Calculated properties

## IrCu6 (R-3m), uniaxial strain ε = -0.5% along [0001]
r²SCAN results
mean atomic volume: 12.0 Å3/atom